DFT results

Within PW6B95-D3(BJ)//ωB97X-D3(BJ), the gas-phase ligand exchange BBr3 + Al(N(CH3)2)3 → BBr2N(CH3)2 + Al(N(CH3)2)2Br (remark: not checked against measurements) is found to have a 298 K enthalpy of the transition structure for elementary step 2 of 2 on the singlet PES relative to infinitely separated reactants of -183.2 kJ/mol.
the dissociation of adsorbed HCOOH into adsorbed COOH and H on (CH$_3$)$_3$CN-precovered Mo(321) (3.0 (CH$_3$)$_3$CN per nm²) (lateral cell area: 1.67 nm²) was studied in harmonic transition-state theory on rev-vdW-DF2 (remark: this method missed its lab check on clean surfaces' barriers; the layer has a lower arrangement that the search missed; counts from the reactant's rearranged layer; the search may have missed a lower arrangement of the layer; any barrier to entering the layer is left out), where its log10 of the probability of reaction per impinging gas molecule at 300 °C, provided the layer does not block it equals 0.0.